At the MS-PBEl level, Pt$_{\mathrm{Au}}$ in hexagonal SnAuZr$_{4}$C$_{2}$ (P-6m2) (1 in 4) (remark: doubtful: it includes the strain energy of another functional's geometry) shows a substitution energy of -0.29 eV.

According to r²SCAN+D3(BJ)-ATM, Ta$_{\mathrm{W}}$ in cubic WN$_{2}$ (Fd-3m) (1 in 8) has a substitution energy of -0.07 eV.

According to OFR2, Hg substituting for In in Ca2Au3InAl4 (P-4m2) (1 in 4) (remark: doubtful: it includes the strain energy of another functional's geometry) has a substitution energy of 0.08 eV.

According to WC, Sn substituting for As (site 6 of 6) in InGa3Al2As6 (P1) (1 in 12) (remark: doubtful: it includes the strain energy of another functional's geometry) has a substitution energy of 1.93 eV.

According to hybrid DFT (HSE06), O$_{\mathrm{N}}$ in hexagonal FeBa$_{3}$N$_{3}$ (P6$_{3}$/m) (1 in 12) (remark: doubtful: it includes the strain energy of another functional's geometry) has a substitution energy of -2.96 eV.

According to DFT (r2SCAN), Co substituting for Ti in 1T-TiSe2 (P-3m1) (1 in 9) (remark: doubtful: it includes the strain energy of another functional's geometry) has a substitution energy of 3.49 eV.

According to hybrid DFT (HSE06), As$_{\mathrm{Te}}$ (site 2 of 2) in orthorhombic Al$_{2}$CaTe$_{4}$ (Cccm) (1 in 16) (remark: doubtful: it includes the strain energy of another functional's geometry) has a substitution energy of 1.90 eV.

According to MACE-MPA-0 (machine-learned potential), Ge$_{\mathrm{As}}$ in tetragonal Pd$_{5}$MnAs (P4/mmm) (1 in 4) has a substitution energy of -0.16 eV.

According to hybrid DFT (HSE06), Zn$_{\mathrm{In}}$ in trigonal InCuLa (P31m) (1 in 9) has a substitution energy of 0.67 eV.

At the MACE-MPA-0 (machine-learned potential) level, Sb$_{\mathrm{Te}}$ (site 1 of 5) in monoclinic Zn$_{7}$Se$_{2}$Te$_{5}$ (Cm) (1 in 15) shows a substitution energy of 1.26 eV.

According to PET-OMat-S (machine-learned potential), Co$_{\mathrm{Ni}}$ in monoclinic NiRh$_{2}$LaB (P2/m) (1 in 6) has a substitution energy of 0.41 eV.

According to PET-OMat-S (machine-learned potential), Se$_{\mathrm{As}}$ (next to 1 Al and 3 Ga) in monoclinic Al$_{2}$Ga$_{3}$As$_{3}$Sb$_{2}$ (Cm) (1 in 9) has a substitution energy of -0.16 eV.

According to r²SCAN+SOC, Al$_{\mathrm{Mg}}$ (site 1 of 2) in hexagonal LaMg$_{2}$ (P6$_{3}$/mmc) (1 in 24) (remark: doubtful: it includes the strain energy of another functional's geometry) has a substitution energy of -0.44 eV.

At the hybrid DFT (HSE06) level, Y$_{\mathrm{La}}$ (13-fold site) in trigonal CoLa$_{6}$Te$_{2}$ (P31m) (1 in 18) (remark: doubtful: the cells may differ in a second way, such as a distortion that only some of them made, so their differences needn't come from the stated change) shows a substitution energy of 0.27 eV.

At the hybrid DFT (HSE06) level, V substituting for Sc in AlB2-type ScB2 (P6/mmm) (1 in 8) shows a substitution energy of 0.22 eV.

According to r²SCAN+rVV10, Co substituting for Al (next to 3 C) in Al6C3N2 (R-3m) (1 in 18) has a substitution energy of 2.85 eV.

At the DFT (LDA) level, Sn substituting for In (12-fold site) in Ag7Cu2In3 (Pm) (1 in 9) (remark: doubtful: it includes the strain energy of another functional's geometry) shows a substitution energy of 0.10 eV.

According to r²SCAN+SOC, Ga$_{\mathrm{Ge}}$ in tetragonal Mg$_{6}$SrGe$_{2}$ (P4/mmm) (1 in 8) has a substitution energy of 0.24 eV.

At the DFT (r2SCAN) level, Zn$_{\mathrm{Co}}$ in tetragonal Co$_{2}$SrPAs (I4mm) (1 in 10) (remark: doubtful) shows a substitution energy of 0.88 eV.

According to hybrid DFT (HSE06), Cd$_{\mathrm{In}}$ in tetragonal InAu$_{6}$ (P4/mmm) (1 in 4) (remark: doubtful: it includes the strain energy of another functional's geometry) has a substitution energy of -0.08 eV.

At the DFT (r2SCAN) level, B$_{\mathrm{C}}$ in monoclinic CsC$_{2}$O$_{2}$ (C2/m) (1 in 16) shows a substitution energy of -0.49 eV.

At the PET-OMAD-S (machine-learned potential) level, Zr$_{\mathrm{Ca}}$ in orthorhombic Ag$_{2}$Ca (Imma) (1 in 8) shows a substitution energy of 1.46 eV.

At the DFT (r2SCAN) level, Nb$_{\mathrm{Zr}}$ in monoclinic ZrY$_{2}$CaP$_{4}$ (P2/m) (1 in 4) shows a substitution energy of 1.87 eV.

At the SevenNet-0 (machine-learned potential) level, Bi$_{\mathrm{Se}}$ (site 2 of 3) in triclinic Rb$_{2}$Sb$_{2}$SSe$_{3}$ (P1) (1 in 12) shows a substitution energy of 1.41 eV.